Simulation summary

RbMgRu4AlAs3 [I4/mmm] was studied in r2SCAN, where its magnetic moment equals 0.00 μB/atom.

Ru2B [P63/mmc] was studied in r2SCAN, where its volume equals 11.3 Å³/atom.

Within PBE, DyPt2B [P6222] is found to have a volume of 16.5 Å³/atom.

Within r2SCAN, LiCa4C6N3 [R3m] is found to have a formation energy of -0.60 eV/atom.

hexagonal CoNiP was studied in r2SCAN, where its shear modulus equals 98 GPa and its Young's modulus equals 258 GPa.

Within r2SCAN, NaLiBa2F6 [P4/mbm] is found to have a formation energy of -3.71 eV/atom.

Within r2SCAN+rVV10, YCrS3 [Pnma] is found to have a calculated band gap of 1.10 eV.

Within PBE, LaRhPtGa3 [P-6m2] is found to have a density of 9.61 g/cm³, an energy above competing phases of 81 meV/atom, a cohesive energy of 4.64 eV/atom and a states at Fermi level of 0.80 per eV per atom.

Li3SbS4 (lithium tetrathioantimonate) [Pmn21] was studied in PBEsol, where its formation energy equals -0.85 eV/atom.

Within r2SCAN+D4, orthorhombic Bi2Se3 [Pnma] is found to have a formation energy of -0.43 eV/atom. As measured, Bi2Se3 (R-3m) has a formation enthalpy of -33.9 kcal/mol, or -0.294 eV/atom (298 K, free-energy function of solid estimated, Knudsen effusion).

Within PBE, Ag3P11 [Cm] is found to have a magnetic moment of 0.00 μB/atom.

Within r2SCAN, MnTcF6 [P2/c] is found to have a formation energy of -2.61 eV/atom.

Within r2SCAN+rVV10, Pd2BrCl3 [P1] is found to have a density of 4.60 g/cm³, an energy above competing phases of 30 meV/atom and a cohesive energy of 2.99 eV/atom.

LuYTaVO8 [I-4] (gap: HSE06, wavelength: 589, thickness: 500) was studied in an independent-particle absorption spectrum (r2SCAN, shifted to HSE06's gap), where its Abbe number equals 30.4.

RbPS3 [R3m] was studied in r2SCAN, where its volume equals 30.9 Å³/atom.

Within PBE, K4CaSb2 [R-3m] is found to have a formation energy of -0.41 eV/atom.